Relaxed structures from a DFT study of the aqueous cleavage of the Si-H bond of SiH(SiH3)(OH)-H (a cluster model of silicon) by water; 3 further explicit waters

They can include metastable forms and fragments. Learned potentials proposed many of the starting structures.

The reactants' complex (14 H, 5 O and 2 Si atoms, singlet), relaxed in B3LYP-D4 in a continuum of water:
21
pbc="F F F"
O -0.249 -0.533 1.765
Si -0.967 0.962 1.88
Si -0.463 2.325 0.029
H -2.428 0.711 1.965
O -1.332 -2.398 0.057
O -0.68 -1.116 -2.268
O 1.897 -0.349 -1.79
O 2.242 -0.591 0.885
H 0.711 -0.558 1.471
H -0.543 1.652 3.13
H -0.982 1.73 -1.231
H -1.091 3.663 0.209
H 1.005 2.512 -0.107
H -0.995 -1.759 0.73
H -0.981 -1.576 -1.444
H 0.969 -0.639 -1.993
H -1.207 -0.302 -2.304
H 2.466 -0.945 -2.3
H -2.281 -2.479 0.237
H 2.161 -0.491 -0.101
H 2.746 0.183 1.179

The products' complex (14 H, 5 O and 2 Si atoms, singlet), relaxed in B3LYP-D4 in a continuum of water:
21
pbc="F F F"
O -0.192 -1.049 -2.127
Si 0.681 0.341 -1.977
Si -0.68 2.071 -1.134
H 1.16 -2.528 0.344
O -0.93 -0.739 2.158
O -2.019 -1.49 -0.225
O 2.021 0.17 -1.024
O 1.575 0.39 1.667
H -0.876 -1.24 -1.426
H 1.212 0.626 -3.33
H 0.031 3.378 -1.199
H -1.94 2.193 -1.918
H -1.043 1.82 0.286
H -0.051 -0.32 2.007
H 1.195 -2.98 0.955
H -2.788 -0.92 -0.379
H -1.648 -1.193 0.645
H 1.903 0.229 -0.045
H -1.463 -0.052 2.585
H 2.259 -0.032 2.212
H 1.594 1.326 1.924

An intermediate (14 H, 5 O and 2 Si atoms, singlet), relaxed in B3LYP-D4 in a continuum of water:
21
pbc="F F F"
O -0.702 0.956 -1.505
Si -1.427 1.27 0.056
Si -0.166 0.843 2.008
H -0.809 2.708 -0.005
O 0.841 -1.045 -1.765
O -2.112 -0.408 -0.104
O 3.009 -0.368 -0.495
O -0.574 -2.516 -0.264
H 0.216 -0.217 -1.712
H -2.808 1.826 0.277
H -0.438 -0.418 2.766
H 1.294 0.798 1.675
H -0.306 1.963 2.989
H 3.571 0.25 -0.99
H 0.365 -1.742 -1.162
H -2.799 -0.548 0.564
H 1.704 -0.782 -1.296
H -0.166 -2.689 0.598
H 2.734 0.123 0.298
H -1.209 -1.741 -0.119
H -0.218 1.736 -1.815
